Calculated properties

crystal; symmetry; method; remark; ω_LO(Γ) [cm^-1]; lab value
KTaO3; Pm-3m; DFT-HSE06; the highest of several; 806; -
chalcopyrite ZnSnP2; I-42d; DFT (LDA); the highest of several in any direction; 358; -
manganese bismuth telluride; R-3m, #166; revPBE+D3; "D3 may have made this false; the highest of several in any direction"; 157; -
layered lithium cobalt oxide; -; PBE+D3; the highest of several in any direction; 629; -
HoPO4; I41/amd; DFT-PBE; the highest of several in any direction; 1139; -
strontium bismuth niobate; Cmc2_1, #36; DFT-PBEsol; the highest of several in any direction; 870; -
spinel zinc chromite; -; DFT (LDA); the highest of several; 674; -
MnWO4; P2/c; r²SCAN+rVV10; "the highest of several in any direction; with HSE06's ε∞"; 880; -
zero-dimensional perovskite tetracesium lead hexabromide; R-3c, #167; RPBE; the highest of several in any direction; 110; -
potassium chromate; Pnma, #62; HSEsol; the highest of several in any direction; 1034; -
alpha-molybdenum trioxide; Pnma, #62; PBE0; "it relaxed far from the starting structure; the highest of several in any direction"; 1105; -
wurtzite cadmium selenide; -; r²SCAN+rVV10; the highest of several in any direction; 207; zone-centre LO phonon = 209 cm⁻¹ (wurtzite, A1)